crystal & case & functional & Voronoi atomic spin population ρ [electrons] \\
\hline
c-silicon & substitutional B neighboring Fe in an interstitial position (B$_{Si}$–Fe$_{i}$), charge 0, spin 3/2, about C3v symmetry, nucleus: Fe with 1 B at 2.26 Å and 9 Si at 2.40 to 2.81 Å, part of the defect and with the most spin & r²SCAN on HSE06 geometries & 2.522 \\